Simulation summary

Task: estimate the r²SCAN+rVV10 result for Mg5In6O8(PO4)4 (C2/m).
Answer: ρ_calc 4.95 g/cc and atomisation energy per atom 5.22 eV per atom